Computed values

Si(111) with every top Si atom bearing a single F, etch step (*Si)3Si• + Br2(g) → (*Si)3SiBr + Br(g) (the dangling bond taking Br from Br2), lateral cell area of 1.15 nm² by rev-vdW-DF2//r2SCAN+rVV10 (remark: not checked against measurements; without the halogen atom's spin-orbit coupling) => ΔE_ads before reaction (negative if bound) -0.39 eV, net reaction energy including product desorption, relative to the separated reactants -1.22 eV, energy of the adsorbed products relative to the separated reactants, before desorption -1.52 eV